{"formula": "Ca4Zn3 intermetallic", "sg": "Fmmm, no. 69", "xc": "MACE-MPA-0 (machine-learned potential)", "mean atomic volume [Å³/atom]": 28.1}